With r2SCAN+rVV10, we obtain for t-ZrO2(100) covered by Bi12SiO20(110) an interface separation energy of 1.44 J m⁻², a shortest interatomic distance across the interface of 2.09 Å and an interface dipole of -0.341 eV. Calculations on InGa4As4P (space group R3m) with r2SCAN+rVV10 yield a total magnetic moment per atom of 0.00 μB per atom. Calculations on PbTe(110) on a CdTe(110) substrate, lattice match 2 with r2SCAN+rVV10 with HSE06 band edges yield a valence band step from the substrate to the film of 0.296 eV and a conduction band step from the substrate to the film of -0.610 eV. As measured, the interface of PbTe with CdTe has a valence band offset of 0.135 eV (in size, (111) face, PbTe on CdTe(111)B, photoemission) and a conduction band offset of 1.145 eV (in size, (111) face, PbTe on CdTe(111)B, photoemission). Calculations on YSF(0001) covered by Au(100), lattice match 4 with r2SCAN+rVV10 (remark: this method failed a lab check: work of separation) yield an interface separation energy of 0.367 J m⁻².